DFT results

* P42/mnm MoO2(100) on I4/mcm W5Si3(101): r²SCAN+rVV10 ideal work of separation 2.66 J/m2, shortest distance across the interface 1.76 angstrom, work function difference (MoO2 minus W5Si3) 1.46 eV
* Im-3m Fe(110) on Pmn21 Cu2ZnSiS4(010): r²SCAN+rVV10 shortest distance across the interface 2.27 angstrom, interface dipole 0.08 eV
* tetragonal AlInAs2(100) [zincblende (110)]/rhombohedral InSe(0001) stack: r²SCAN+rVV10 ideal work of separation 0.21 J/m2, shortest distance across the interface 3.42 angstrom, interface dipole 0.00 eV
* hexagonal ZnO(10-10)/orthorhombic GdScO3(110) stack: r²SCAN+rVV10 ideal work of separation 1.52 J/m2, shortest distance across the interface 1.98 angstrom, interface dipole 0.66 eV
* rhombohedral LaAlO3(01-12)/cubic Ir(100) stack: r²SCAN+rVV10 (remark: this method missed its lab check) high-frequency relative permittivity ε∞ of the film normal to the interface 4.44
* Zr2Si deposited on diamond(001): r²SCAN with HSE06 band edges (remark: this method failed its lab check) Schottky barrier Φn 3.97 eV, Schottky barrier Φp 1.33 eV
* R-3m Sb2Te3(0001) on P-3m1 BaMg2As2(0001): r²SCAN+rVV10 ideal work of separation 0.53 J/m2, shortest distance across the interface 2.92 angstrom, interface dipole 0.58 eV
* Sb2Te3/PtSTe vdW heterojunction: r²SCAN+rVV10 with HSE06 band edges (remark: this method failed a lab check: barrier for holes) valence-band edge of PtSTe above that of Sb2Te3 0.114 eV
* bilayer MoCu2Se4: r²SCAN+rVV10 normal stiffness Kn 56.4 GPa/nm, interfacial shear stiffness 22.9 GPa/nm, interlayer gap d_gap (nucleus to nucleus) 2.569 angstrom
* R-3c Ga2O3(01-12) on P21 HfZrO4(001) [ferroelectric hafnia (100)]: r²SCAN+rVV10 with HSE06 band edges valence-band edge of Ga2O3 above that of HfZrO4 0.39 eV, conduction-band edge of Ga2O3 above that of HfZrO4 -0.70 eV
* stack of two BiTeCl monolayers: r²SCAN+rVV10 (remark: this method failed a lab check: normal stiffness) normal stiffness Kn 33.7 GPa/nm
* hexagonal LiNbO2(0001)/orthorhombic FeP2(001) interface: r²SCAN+rVV10 with HSE06 band edges valence-band edge of LiNbO2 above that of FeP2 1.14 eV, conduction-band edge of LiNbO2 above that of FeP2 1.88 eV
* tetragonal AgGaTe2(110)/tetragonal InGaSb2(112) [zincblende (110)] stack, lattice match 2: r²SCAN+rVV10 work of separation W_sep 0.95 J/m2, minimum film–substrate interatomic distance 2.65 angstrom, interface dipole 0.20 eV
* P63/mmc InSe(0001) on Pbcm PbO(100): r²SCAN+rVV10 with HSE06 band edges valence-band edge of InSe above that of PbO -0.05 eV, conduction-band edge of InSe above that of PbO -1.83 eV
* trigonal Si3N4(10-10)/cubic CdTe(110) stack: r²SCAN+rVV10 ideal work of separation 0.80 J/m2, shortest distance across the interface 2.18 angstrom, interface dipole -0.20 eV
* cubic InAs(110)/cubic CdSe(110) interface: r²SCAN+rVV10 (remark: this method missed its lab check) conduction-band edge of InAs above that of CdSe -0.19 eV